titanium monoaluminide in P4/mmm, No. 123, free-standing (111) slab, 1.39 nm thick,, orientation relative to the four-atom cell axes, thickness of 6 atomic planes by PBEsol on rescaled r2SCAN geometries (remark: not checked against measurements) => excess energy with respect to bulk at 0 K 0.270 eV per atom, effective surface energy γ_eff at 0 K (excess energy per nominal area) 1.89 J/m²
CoAl in Pm-3m, free-standing 2.11 nm diameter [100] nanowire, 88 atoms per repeat, as Al44Co44 by DFT-PBEsol (remark: not checked against measurements) => excess energy with respect to bulk at 0 K 0.376 eV per atom, effective surface energy γ_eff at 0 K (excess energy per nominal area) 2.83 J/m²
iridium monosilicide in Pnma, No. 62, free-standing (101) slab, 1.25 nm thick,, slab of 18 atomic layers cleaved to leave Ir 0.21 Å above the underlying Si plane on each face by RPBE on rescaled r2SCAN geometries (remark: not checked against measurements) => excess energy with respect to bulk at 0 K 0.287 eV per atom, effective surface energy γ_eff at 0 K (excess energy per nominal area) 1.99 J/m²
Pt2Al3 in P-3m1, No. 164, free-standing (10-10) slab, 0.8 nm thick,, 7-atomic-layer slab with two Al-terminated surfaces by RPBE on rescaled r2SCAN geometries (remark: not checked against measurements) => excess energy with respect to bulk at 0 K with metallic aluminum as the reference for surplus atoms 0.293 eV per atom, excess energy per unit nominal surface area at 0 K with metallic aluminum as the reference for surplus atoms 1.15 J/m²
RuSi in Pm-3m, free-standing 0.96 nm diameter [110] nanowire, 24 atoms per repeat, as Ru12Si12 by RPBE on rescaled r2SCAN geometries (remark: not checked against measurements) => excess energy with respect to bulk at 0 K 0.631 eV per atom, effective surface energy γ_eff at 0 K (excess energy per nominal area) 1.91 J/m²
Cu2Al3 in P-3m1, free-standing 1.22 nm diameter [0001] nanowire, 40 atoms per repeat, as Al24Cu16 by DFT-r2SCAN (remark: not checked against measurements) => excess energy with respect to bulk at 0 K 0.392 eV per atom, effective surface energy γ_eff at 0 K (excess energy per nominal area) 1.32 J/m²
AuAl2 in Fm-3m, free-standing 0.69 nm thick (111) film, 6 atomic layers, both faces Al-terminated and cut 0.87 Å above the next Au layer by RPBE on rescaled r2SCAN geometries (remark: not checked against measurements) => excess energy with respect to bulk at 0 K 0.305 eV per atom, effective surface energy γ_eff at 0 K (excess energy per nominal area) 0.91 J/m²
diplatinum silicide in I4/mmm, No. 139, free-standing (001) slab, 1.89 nm thick,, 13-atomic-layer slab with two Si-terminated surfaces by DFT-r2SCAN (remark: not checked against measurements) => energy per atom relative to the bulk crystal at 0 K (excess atoms referenced to diamond-structure Si) 0.113 eV per atom, nominal-area surface energy γ (0 K, excess atoms at the chemical potential of bulk Si in the diamond structure) 1.10 J/m²